Compound & Space group & Case & Theory & Remark & Result & measured \\
\hline
tetragonal Ta$_2$MoSi$_2$ & #127 & - & BEEF-vdW & - & N(E) within ~0.2 eV of E$_F$ 0.593 states/eV per atom & - \\
dimorphite (As$_4$S$_3$) & - & - & r²SCAN+D3(BJ) & - & computed energy band gap 2.15 eV & - \\
Co4NiCu5 & Cm & +1.2% biaxial strain in the (100) plane & PET-OMat-S (machine-learned potential) & - & E$_{strain}$ 2.616 meV/atom; ⟨σ$_∥$⟩ (tension positive) 3.076 GPa & - \\
rhombohedral V$_2$MoSi$_5$C$_8$ & #160 & - & r2SCAN & - & D$_{calc}$ 4.116 g/cm³; mean nearest-neighbor separation 1.904 angstrom; cell length a 3.092 angstrom; c lattice constant 63.47 angstrom; ⟨d$_{NN}$⟩ (V site, 4-fold coordination) 1.957 angstrom & - \\
cubic Pd$_7$Au & #225 & - & OFR2 & - & volume per atom 14.9 A^3/atom & - \\
Cr3Al & Pm-3n & - & r2SCAN & - & cell length a 4.551 angstrom; D$_{calc}$ 6.445 g/cm³; mean nearest-neighbor separation 2.343 angstrom & - \\
tetragonal NaBiS$_2$ & #141 & uniaxial strain ε = +0.5% along [110] & MACE-MPA-0 (machine-learned potential) & - & E$_{strain}$ 0.129 meV/atom; uniaxial normal stress (compression negative) 0.343 GPa & - \\
monoclinic SnGeSi$_4$N$_8$ & #6 & uniaxial strain ε = +1% along [100] & GFN1-xTB (tight binding) & - & orientationally averaged effective hole mass (harmonic average) 2.372 m_e; E$_{strain}$ 0.677 meV/atom; uniaxial normal stress (compression negative) 1.827 GPa & - \\
cubic Ru$_6$CoCu & #200 & - & r2SCAN & - & D$_{calc}$ 11.32 g/cm³; mean nearest-neighbor separation 2.443 angstrom; cell length a 4.746 angstrom; ⟨d$_{NN}$⟩ (Cu site, 12-fold coordination) 2.653 angstrom & - \\
rhombohedral V$_2$Mo$_3$ & #166 & - & r2SCAN & - & cell length a 4.338 angstrom; c lattice constant 13.45 angstrom; D$_{calc}$ 8.861 g/cm³; mean nearest-neighbor separation 2.652 angstrom & - \\
cubic MnPd$_2$Zn & #225 & - & r2SCAN & - & net spin moment 1.14 μB/atom & - \\
AlGa4NP4 & R3m & - & r2SCAN & - & volume per atom 18.2 A^3/atom & - \\
tetragonal Ni$_2$AuZn & #139 & - & PBEsol & without LO-TO splitting & top zone-centre optical mode 244 cm^-1 & - \\
orthorhombic Na$_2$PbI$_4$ & #74 & ordering with Imma symmetry, 62% of pairs unlike & PBEsol & - & electron effective mass m* 0.18 m_e & - \\
tetragonal Li$_2$CdSiTe$_4$ & #121 & uniaxial strain ε = -2.25% along [001] & PET-OMat-S (machine-learned potential) & - & volume per atom 30.9 A^3/atom & - \\
lithium niobite (LiNbO$_2$) & - & -3.6% [11-20] uniaxial strain, lateral dimensions fixed & PBEsol & - & electron effective mass m* 1.33 m_e & - \\
tetragonal ScMnNS & #123 & - & PBEsol & - & net spin moment 0.91 μB/atom & - \\
orthorhombic PbMg$_4$S$_3$Se$_2$ & #44 & same cell size and shape as PbCd$_4$S$_3$Se$_2$ & r²SCAN+rVV10 & - & computed energy band gap 1.89 eV & - \\
orthorhombic B$_4$P$_3$Bi & #38 & - & PBEsol & - & ΔE$_f$ 0.05 eV per atom & - \\
monoclinic InSe & #12 & (100) biaxial strain, ε = -1% & PET-MAD-S 1.6+D3(BJ) (machine-learned potential) & doubtful: it relaxed to a cell whose proportions differ from the given one's by over 8% & E$_{strain}$ 1.040 meV/atom; ⟨σ$_∥$⟩ (tension positive) -0.600 GPa & - \\
tetragonal Sr$_2$RuMnO$_6$ & #124 & - & mBEEF & - & net spin moment 0.53 μB/atom & - \\
tetragonal Ti$_8$Co$_7$Ir & #139 & at 8 GPa & r2SCAN & - & computed energy band gap 0.00 eV & - \\
hexagonal CN & #187 & - & vdW-DF-cx & - & N(E) within ~0.2 eV of E$_F$ 0.170 states/eV per atom; ⟨v$_F$⟩ 12.15 10⁵ m/s & - \\
RbSrCl3 & P4/mbm, No. 127 & - & PBEsol & doubtful & orientationally averaged effective hole mass (harmonic average) 1.628 m_e & - \\
orthorhombic NiPdSn$_8$ & #21 & - & r2SCAN & - & ΔE$_f$ -0.08 eV per atom & - \\
KGdO2 & R-3m & - & MS-PBEl & - & volume per atom 17.1 A^3/atom & - \\
tetragonal CaSb$_2$O$_4$ & #139 & - & r2SCAN & doubtful: two programs disagree under PBEsol & ΔE$_f$ -1.81 eV per atom & - \\
monoclinic CdAl$_2$O$_4$ & #11 & (001) biaxial strain, ε = +1% & PBEsol & - & orientationally averaged effective hole mass (harmonic average) 2.011 m_e; E$_{strain}$ 0.464 meV/atom; ⟨σ$_∥$⟩ (tension positive) 1.591 GPa & - \\
Mo3Al2C & P4132 & +1.6% uniaxial strain along [111] & revTPSS & - & N(E) within ~0.4 eV of E$_F$ 0.665 states/eV per atom & - \\
Zr3C2N & Immm & - & OFR2 & - & volume per atom 12.6 A^3/atom & - \\
ZnP2 & R3m & -1% biaxial strain in the (11-20) plane & BEEF-vdW & - & computed energy band gap 0.00 eV & unstrained ZnP2 (black modification (type 2)): band gap 1.6 eV (single crystal, 2 K, from C exciton series, E parallel to c) \\
tetragonal Fe$_7$Pt & #123 & - & SevenNet-0 (machine-learned potential) & - & bulk modulus K 210 GPa & - \\